First-principles data

a rearranged form of amorphous Al2O3 with OH, after replacing 3.6 OH per nm² by Cl, 1.11 nm² cell; HSE06//r2SCAN+rVV10 (remark: a rebuilt layer, which a real surface needn't reach; one patch of a glass that a learned potential made); E<sub>vac</sub>(modified) − E<sub>vac</sub>(unmodified), each relative to the potential deep in the slab 2.57 eV
initially clean m-WO<sub>3</sub>(001) with substitutional S_O at an areal density of 3.7 nm⁻², surface unit cell of 1.08 nm²; r2SCAN+rVV10; E<sub>vac</sub>(modified) − E<sub>vac</sub>(unmodified), each relative to the potential deep in the slab -0.77 eV
Si0.5Ge0.5(100)-(2×1), with one H on each dimer atom, after adsorbing 13.1 O per nm², 1.23 nm² cell; HSE06//r2SCAN+rVV10 (remark: a rebuilt layer, which a real surface needn't reach; one random arrangement of the alloy; r2SCAN+rVV10 missed its lab check on level shifts); E<sub>vac</sub>(modified) − E<sub>vac</sub>(unmodified), each relative to the potential deep in the slab 0.48 eV
rutile GeO<sub>2</sub> with 0.9 substitutions per nm² (2 Br for one O) on its originally clean (110) facet, surface unit cell of 1.07 nm²; HSE06//r2SCAN+rVV10 (remark: sensitive to the slab's thickness); E<sub>vac</sub>(modified) − E<sub>vac</sub>(unmodified), each relative to the potential deep in the slab -0.08 eV
bare TiO<sub>2</sub>-terminated tetragonal SrTiO<sub>3</sub>(001) after adsorption of 14.9 HF per nm², surface unit cell of 1.21 nm²; rev-vdW-DF2//r2SCAN+rVV10 (remark: a rebuilt layer, which a real surface needn't reach); E<sub>vac</sub>(modified) − E<sub>vac</sub>(unmodified), each relative to the potential deep in the slab 0.21 eV
initially bare GaN(10-10), after replacing 1.0 N per nm² by 3 F each, surface unit cell of 0.99 nm²; HSE06//r2SCAN+rVV10; E<sub>vac</sub>(modified) − E<sub>vac</sub>(unmodified), each relative to the potential deep in the slab 1.36 eV
fluorinated monoclinic ZrO<sub>2</sub>(001) with a bridging F coverage of 7.5 per nm², in which 3.7 O per nm² have been replaced by 2 F each, surface unit cell of 1.07 nm²; RPBE//r2SCAN+rVV10; E<sub>vac</sub>(modified) − E<sub>vac</sub>(unmodified), each relative to the potential deep in the slab 1.27 eV
Ge(100)-(2×1), with one H on each dimer atom, after adsorbing 3.1 HCl per nm², 1.28 nm² cell; RPBE//r2SCAN+rVV10 (remark: a rebuilt layer, which a real surface needn't reach; r2SCAN+rVV10 missed its lab check on level shifts); E<sub>vac</sub>(modified) − E<sub>vac</sub>(unmodified), each relative to the potential deep in the slab 0.88 eV
diamond(100)-(2×1), with one H on each dimer atom, after replacing 11.9 H per nm² by Cl, 1.01 nm² cell; r2SCAN+rVV10 (remark: this method missed its lab check on level shifts); E<sub>vac</sub>(modified) − E<sub>vac</sub>(unmodified), each relative to the potential deep in the slab 2.42 eV
surface obtained from hydroxylated MgO(111) (13.1 bridging OH per nm²) by 9.8 OH-to-F substitutions per nm², surface unit cell of 0.92 nm²; rev-vdW-DF2//r2SCAN+rVV10; E<sub>vac</sub>(modified) − E<sub>vac</sub>(unmodified), each relative to the potential deep in the slab 2.86 eV
a rearranged form of bare β-Si3N4(0001), after adsorbing 1.3 HF per nm², 1.50 nm² cell; rev-vdW-DF2//r2SCAN+rVV10; E<sub>vac</sub>(modified) − E<sub>vac</sub>(unmodified), each relative to the potential deep in the slab -0.38 eV
initially bare 4H-SiC(11-20), after adsorbing 3.7 HCl per nm², 1.07 nm² cell; rev-vdW-DF2//r2SCAN+rVV10 (remark: r2SCAN+rVV10 missed its lab check on level shifts); E<sub>vac</sub>(modified) − E<sub>vac</sub>(unmodified), each relative to the potential deep in the slab 0.22 eV